Simulation summary

1. AgTi$_{3}$ [I4/mmm, #139]: GGA-PBEsol product of resistivity and electron mean free path in the ab plane 8.262 10⁻¹⁶ Ω m², product of resistivity and electron mean free path along the c direction 15.67 10⁻¹⁶ Ω m²